We ran PBEsol on monoclinic SnGe$_4$Si (space group C2) (+1.8% shear deformation between [100] and [010]) (remark: doubtful: the gap is so narrow that the bands may be inverted) and found that its m$_e$* is 0.07 mₑ. We ran PBEsol on monoclinic HfGeSiN$_4$ (space group Pm) and found that its m$_e$* is 0.49 mₑ. When CsCl-type caesium bromide (space group Pm$\bar{3}$m) (pressure: 3 GPa) is calculated with r2SCAN, the m$_e$* is 0.49 mₑ. When GeSi3O8 (space group P-4m2) (at 3 GPa) is calculated with PBE, the m$_e$* is 0.59 mₑ. We ran MS2 on NaCl-type sodium iodide and found that its m$_e$* is 0.29 mₑ. We ran PBEsol on monoclinic Hf$_3$Ti$_3$N$_4$O$_6$ (space group Cm) ((001) biaxial strain, ε = +1.2%) and found that its m$_e$* is 1.08 mₑ. When monoclinic Sn$_3$Si$_3$N$_8$ (space group Pm) ((010) biaxial strain, ε = -1.2%) is calculated with revTPSS, the m$_e$* is 0.29 mₑ. When a sheet of GeS (-1.2% biaxial strain in its plane) is calculated with PBE, the m$_e$* is 0.30 mₑ. We ran PBEsol on cubic Rb$_2$AgSbBr$_6$ (space group Fm$\bar{3}$m) (lattice parameters set to K$_2$AgSbBr$_6$ values) and found that its m$_e$* is 0.26 mₑ. When monoclinic SiGe (space group Cm) ((001) biaxial strain, ε = +2%) is calculated with r²SCAN+rVV10, the m$_e$* is 0.20 mₑ. We ran PBE+SOC on rhombohedral Al$_2$PAs (space group R3m) and found that its m$_e$* is 0.32 mₑ. We ran rev-vdW-DF2 on trigonal AlGaN$_2$ (space group P3m1) and found that its m$_e$* is 0.21 mₑ.